First-principles data

We ran LDA on MnIr3Al2 in P-3m1 (spins parallel) and found that its largest spin moment on one atom is 3.283 μB. When Mn3N in P6322 (-1.6% biaxial strain in the (10-10) plane) is calculated with r²SCAN, the largest spin moment on one atom is 3.158 μB, the energy relative to the unstrained cell is 5.947 meV/atom and the mean in-plane stress, positive in tension is -5.225 GPa. When Cl2 Cu1 H4 O2 in #53 (at 5 gigapascals) is calculated with TASK, the largest spin moment on one atom is 0.667 μB. We ran HSE06 on cubic Fe₃O₄ (uniaxial [110] strain of +1%) and found that its largest spin moment on one atom is 4.033 μB. When unstrained Fe3O4 (Fd-3m) is measured, the ordered moment is 3.82 μB (for Fe, A site, polarized neutron diffraction). We ran PBEsol+U+SOC on Cr1 Cs1 O8 S2 in #147 and found that its largest spin moment on one atom is 2.928 μB and its largest orbital moment on one atom, in size is 0.040 μB. When ordered MoZrS₂.₅Te₁.₅ in #156 (same cell size and shape as Mo₂W₂S₅Te₃) is calculated with HISS, the largest spin moment on one atom is 0.379 μB. When Mo1 O6 Ta1 Ti1 in #163 (uniaxial [11-20] strain of +1.5%) is calculated with PBEsol, the largest spin moment on one atom is 2.104 μB, the energy relative to the unstrained cell is 2.014 meV/atom and the uniaxial stress, positive in tension is 4.082 GPa. When Ce1 Cu1 Ge2 Mn1 in #119 is calculated with LDA, the largest spin moment on one atom is 2.736 μB. We ran r²SCAN on Ba1 Cr2 Lu1 O6 in #1 and found that its largest spin moment on one atom is 2.730 μB. We ran LAK on Cr1 F4 Sr1 in #140 (FM ordering) and found that its largest spin moment on one atom is 3.705 μB. When K3FeO4 in I4/mmm is calculated with PBEsol+SOC, the largest spin moment on one atom is 2.884 μB and the largest orbital moment on one atom, in size is 0.003 μB. We ran HSE06+D3(BJ) on CoO2 in R-3m and found that its largest spin moment on one atom is 1.146 μB.